{"compound": "La2InTe", "space_group": "R-3m, rhombohedral", "method": "SevenNet-l3i5 (machine-learned potential)", "remark": "doubtful: it relaxed to a cell whose proportions differ from the given one's by over 8%", "lowest optical phonon at the zone centre (negative if imaginary) [cm⁻¹]": 81.08}
{"compound": "stibnite Sb2S3", "system": "+1.5% (100) biaxial strain, out-of-plane dimension fixed", "expt.": "unstrained Sb2S3 (Pnma): smallest direct gap 1.72 eV (single crystal, optical absorption)", "method": "HSE06+D3(BJ)", "calculated smallest direct gap [eV]": 1.970}
{"compound": "Cs4RhO4", "space_group": "C2/m", "method": "DFT-r2SCAN", "remark": "doubtful", "electron effective mass [m_e]": 3.05}
{"compound": "VReFe4", "space_group": "F-43m, cubic", "system": "biaxial ε_∥ = -1%, (001) plane", "method": "DFT-r2SCAN", "density of states within about 0.2 eV of the Fermi level [states/eV per atom]": 1.021, "spin polarisation near the Fermi level [%]": -3.82, "largest spin moment on one atom [μB]": 2.605}
{"compound": "ordered Mg0.2Hg0.8S0.2Te0.8", "space_group": "I-4m2, tetragonal", "method": "vdW-DF3-opt1", "volume [Å³/atom]": 32.9}
{"compound": "RhAg3Cu4", "space_group": "P2/m, monoclinic", "method": "DFT-r2SCAN", "density of states within about 0.2 eV of the Fermi level [states/eV per atom]": 0.447}
{"compound": "MgHg2SSe2", "space_group": "Cmc21, orthorhombic", "method": "mBEEF", "formation energy [eV/atom]": -0.62}
{"compound": "SrVF6", "space_group": "R-3m", "system": "spins alternating (10-11) planes", "method": "DFT-HSE06", "calculated band gap [eV]": 3.37}